DFT results

Formula	Space group	System	Functional	Remark	Result
amorphous In-Zn oxide (In:Zn = 1:1)	-	O atom (bonded to 4 In at 2.08 to 2.49 Å), defect-free, quenched sample 1	DFT (r2SCAN)	such values missed their lab check; a learned potential made the glass	¹⁷O C_Q 2.67 MHz; asymmetry parameter of the nuclear quadrupole interaction 0.35
perovskite SrTiO3 with 1 Zn for Ti and 2 La for Sr in 8 formula units	-	lowest arrangement found, stress-free, space group P1, pseudocubic axes a ≤ b ≤ c	DFT (LDA)	not checked against measurements	length of lattice vector a 3.854 Å; unit cell parameter b 3.862 Å; c-axis length 3.878 Å; volume per f.u. 57.73 Å^3; mean interoctahedral B–X–B bond angle 165.1 degrees; largest deviation of α, β or γ from 90° 0.3 degrees
clean (0001) surface of ruthenium	-	tetrakis(dimethylamido)hafnium adsorbed on a full inhibitor layer of butylphosphonic acid (bound by BuPO3H2 → PC4H10O3* + ½ H2; 5.7 per nm²), less one molecule per cell,, 1.57 nm² cell, gas at 10 Pa	transition-state theory on optB88-vdW//r²SCAN+rVV10	not checked against measurements; the reference layer relaxed to a lower form; with estimated vibrations	base-10 logarithm of the equilibrium fractional coverage of the intact adsorbate at 250 °C, without reactions -7.9
gaseous InMe(NH3)	-	name: ammine(methyl)indium	ωB97M-V//ωB97X-D3(BJ)	-	ground-state spin multiplicity (2S + 1) 1
clean, unfunctionalized surface of amorphous HfO2	-	MoCl5 adsorbed on a full inhibitor layer of butanethiol (bound by BuSH → C4H9S* + H*; 0.8 per nm²), 1.19 nm² cell	transition-state theory on rev-vdW-DF2//r²SCAN+rVV10	not checked against measurements; one patch of a glass that a learned potential made; with estimated vibrations	molecular desorption activation energy from the local Arrhenius slope at 400 °C 2.15 eV; log10 of the first-order rate constant for molecular desorption in s⁻¹ at 250 °C -4.0; log10 of the first-order rate constant for molecular desorption in s⁻¹ at 400 °C 0.7; log10 of the first-order rate constant for molecular desorption in s⁻¹ at 550 °C 3.6
gaseous OsS3⁻	-	doublet, anion of: osmium trisulfide	ωB97X-D3(BJ)	-	zero point energy (ZPE) 0.120 eV
silicon (100) surface (2×1) whose dimers each carry one hydrogen atom and one OH group, with all the groups on the same side of the row	-	C atom (in C3H9Si; bonded to 3 H and Si; one of 3 alike) of the adsorbed product of the step O-H* + SiMe3(NMe2) → O-SiMe3* + HNMe2, coverage 0.85 per nm²	r²SCAN on r²SCAN+rVV10 geometries	the product may have lower forms	C Bader charge (ground state) -0.75 e; Bader charge on core-ionised C, counting the hole's positive charge -1.39 e; adsorbate's uptake of Bader electrons in response to core ionisation (overstates the charge transfer) 0.08; initial-state C 1s CLS range over like atoms (max − min) 0.29 eV
bare β-Si3N4(0001)	-	Cl atom (bonded to Si, and to Si of the surface) of intact adsorbed SiMe3Cl, coverage 0.67 per nm²	r²SCAN ΔSCF on r²SCAN+rVV10 geometries	not checked against measurements; the surface is metastable, as it has a lower form; at best metastable, as a reacted form is lower	Cl 2p3/2 XPS chemical shift from Cl bound to Si in gas-phase chlorotrimethylsilane (TMSCl) 1.09 eV; initial-state part of the Cl 2p3/2 shift (relative to Cl bonded to Si in gaseous SiMe3Cl) 2.68 eV; final-state (screening) part of the Cl 2p3/2 shift (relative to Cl bonded to Si in gaseous SiMe3Cl) -1.59 eV
dissociative attachment of an electron to the isolated 1:1 tetrahydrofuran adduct of SiCl2 to give the SiCl2⁻ anion and free THF	-	thf: tetrahydrofuran	r²SCAN-D4//ωB97X-D3(BJ)	not checked against measurements	thermochemical threshold Eth(0 K) -0.53 eV
polar orthorhombic (Pca21) Hf0.5Zr0.5O2 with Sc on 12.5% of the cation sites and compensating vacancies on 3.12% of the O sites	-	stress-free, one quasi-random Hf14Zr14Sc4O62 cell	HSE06 on r²SCAN+rVV10 geometries	not checked against measurements	calculated band gap Eg (counting any defect levels) 5.2 eV
alpha-SnO	P4/nmm	interstitial H	hybrid DFT (HSE06)	a further charge may be stable; this method missed its lab check	maximum stable charge state, q_max 1 e; lowest stable net charge 0.00 e
the reaction CH3C(C)O* → CH2C(C)O* + H* on Mo(110)	-	-	harmonic transition-state theory on rev-vdW-DF2	this method missed its lab check on barriers	log10 of the forward rate coefficient in s⁻¹ at 200 °C 8.0; log10 of the forward rate coefficient in s⁻¹ at 300 °C 8.8; log10 of the forward rate coefficient in s⁻¹ at 400 °C 9.4; log10 of the site-normalized backward rate constant in s⁻¹ at unit coverages, 300 °C 6.3